DFT results

At the r²SCAN level, PbMo6S8 (lead molybdenum sulfide) [R-3] shows a calculated Eg of 0.00 eV.
According to r2SCAN, for the best-conducting or the mean polarisation, V2CaSrO6 [Pmn2_1] (wavelength: 633, thickness: 10) has a lowest plasmon energy for the most conductive or the average polarisation of 1.36 eV.
According to r²SCAN, CdHg6 [R-3] has an incompressibility of 27 GPa.
At the GGA-PBEsol level, Al8Ir7Os [Pm-3m] shows a magnetic moment per atom of 0.00 Bohr magnetons per atom.